DFT results

| crystal | case | theory | remark | avg. Br-Mo ICOHP (added Br bonded to 1 Mo, ≥1 of them over 0.6 Å above it) [eV] | mean bromine–molybdenum bond order from ICOBI for added bromine that is 1-fold coordinated by molybdenum and sits over 0.6 Å below at least one of those atoms |
|---|---|---|---|---|---|
| initially bare α-MoO3(010), after adsorbing 3.1 HBr per nm² | 1.29 nm² cell | r2SCAN+rVV10 | a rebuilt layer, which a real surface needn't reach; from a provisional projection; the slab may be too thin | -3.30 | 0.73 |